First-principles data

first intermediate in the aqueous cleavage of the Ti-O bond of Ti(OH)F<sub>2</sub>-OTi(OH)<sub>3</sub> (a cluster model of TiO<sub>2</sub>) by F⁻, 3 further explicit waters, etchant at 1 mol/L, a path on which the metal first binds the new group; at this point: with the bond whole and a new group other than water on the metal / B3LYP-D4/C-PCM / Ti-O distance (bond to the leaving group) 1.748 Å
the gas-phase protolysis Ti(CH3O)2Cl2 + CH3OH → Ti(CH3O)3Cl + HCl / ωB97X-D3(BJ) / Ti-O distance (new bond in the first product) 1.77 Å / Ti-O Mayer bond order (new bond in the first product) 1.04 / Hirshfeld charge on the Ti in the first product 0.60 e / H-Cl distance (new bond in the second product) 1.28 Å / H-Cl Mayer bond order (new bond in the second product) 0.99
transition state of the gas-phase protolysis Ti(CH3CH(CH3)O)4 + N2H4 → Ti(CH3CH(CH3)O)3(NH2NH) + CH3CH(CH3)OH, reaction path with 2S+1 = 1 / ωB97X-D3(BJ) / Ti-O distance (breaking bond) 2.14 Å / Ti-O Mayer bond order (breaking bond) 0.48 / H-N distance (breaking bond) 1.28 Å / H-N Mayer bond order (breaking bond) 0.44 / Ti-N distance (forming bond) 2.12 Å / Ti-N Mayer bond order (forming bond) 0.90
transition state of the gas-phase ligand exchange Ti(CH3CH(CH3)O)4 + Si2H6 → TiH(CH3CH(CH3)O)3 + CH3CH(CH3)OSiH2SiH3, reaction path with 2S+1 = 1 / ωB97X-D3(BJ) / Ti-O distance (breaking bond) 1.99 Å / Ti-O Mayer bond order (breaking bond) 0.43 / Si-H distance (breaking bond) 1.59 Å / Si-H Mayer bond order (breaking bond) 0.61 / Ti-H distance (forming bond) 1.94 Å / Ti-H Mayer bond order (forming bond) 0.30
the second transition state in the aqueous cleavage of the Ti-O bond of TiF3-OSi(OH)3 (a cluster model of a silicate of Ti) by HF2⁻, 3 further explicit waters, etchant at 1 mol/L, a path on which the metal first binds the new group; at this point: Ti-F forms / B3LYP-D4/C-PCM / Ti-O distance (bond to the leaving group) 1.816 Å / magnitude of the imaginary frequency 82 cm-1 / Ti-F distance (forming bond) 2.992 Å / angle between the forming bond and the bond to the leaving group 73 degrees
gas-phase ligand exchange via proton transfer TiCl<sub>4</sub> + CH<sub>3</sub>C(O)OH → Ti(CH<sub>3</sub>C(O)O)Cl<sub>3</sub> + HCl / ωB97X-D3(BJ) / Ti-O distance (new bond in the first product) 1.99 Å / Ti-O Mayer bond order (new bond in the first product) 1.22 / Hirshfeld charge on the Ti in the first product 0.47 e / H-Cl distance (new bond in the second product) 1.28 Å / H-Cl Mayer bond order (new bond in the second product) 0.99
the second transition state in the aqueous cleavage of the Ti-O bond of Ti(OH)3-OTi(OH)3 (a cluster model of TiO2) by acetic acid, 3 further explicit waters, etchant at 1 mol/L, a path on which the metal first binds the new group; at this point: H transfer / B3LYP-D4/C-PCM / Ti-O distance (bond to the leaving group) 2.092 Å / magnitude of the imaginary frequency 830 cm-1